When Mg$_{2}$SnSiN$_{4}$ [I-42m] (-4.5% uniaxial strain along [100], other dimensions held) is calculated with DFT-PBEsol, the softest optical mode frequency at q = 0 (negative if unstable) is 191.4 cm^-1, the mean high-frequency relative permittivity is 5.275 and the n$_{avg}$ (long-wavelength limit, mean over directions) is 2.297. When tetragonal CuAgBa2Te2F2 [P-4m2] (at 3 GPa) is calculated with M06-2X, the theoretical energy band gap is 5.10 eV. We ran PBEsol on HSE06 bands + SOC on SrBaSeTe [R3m] and found that its isotropically averaged electron mobility μ$_{e}$ at 300 K is 48.72 cm2/V·s, its 300 K electron mobility parallel to the basal plane is 48.90 cm2/V·s and its electron mobility parallel to c at 300 K is 48.35 cm2/V·s. We ran DFT-r2SCAN on the Ti-Mo compound TiMo$_{5}$ [Cmmm] (remark: without LO-TO splitting) and found that its top zone-centre optical mode is 307 cm^-1.